With ωB97M-V//ωB97X-D3(BJ), we obtain for the reaction MoFCl4(g) → MoCl4(g) + F(g) (remark: not checked against measurements) a BDE at 0 K of 3.20 eV. Calculations on the GeH2 + NH2 dissociation channel of the isolated GeH2(NH2) molecule with CCSD(T)//ωB97X-D3(BJ) (remark: not checked against measurements) yield a BDE at 0 K of 2.53 eV. With ωB97M-V//ωB97X-D3(BJ), we obtain for the gas-phase dissociation PtMe3(OH) → PtMe3 + OH (remark: not checked against measurements) a BDE at 0 K of 3.06 eV. Calculations on the gas-phase dissociation Et2S2 → CH3CHSSCH2CH3 + H (parent molecule: diethyl disulfide) with PBE0-D3(BJ)//ωB97X-D3(BJ) (remark: not checked against measurements) yield a BDE at 0 K of 3.80 eV. With CCSD(T)//ωB97X-D3(BJ), we obtain for the gas-phase dissociation GaMe(SiMe3) → GaMe + SiMe3 (remark: not checked against measurements) a BDE at 0 K of 1.21 eV. Calculations on the gas-phase dissociation AsH2(NEt2) → AsH2 + NEt2 with r2SCAN-D4//ωB97X-D3(BJ) (remark: not checked against measurements) yield a BDE at 0 K of 1.95 eV. With B2GP-PLYP-D3(BJ)//ωB97X-D3(BJ), we obtain for the gas-phase dissociation InMe(PH3) → InMe + PH3 (remark: not checked against measurements) a BDE at 0 K of 0.18 eV. Calculations on the gas-phase dissociation O2 → O + O (parent molecule: oxygen) with B2GP-PLYP-D3(BJ)//ωB97X-D3(BJ) (remark: not checked against measurements) yield a BDE at 0 K of 5.04 eV.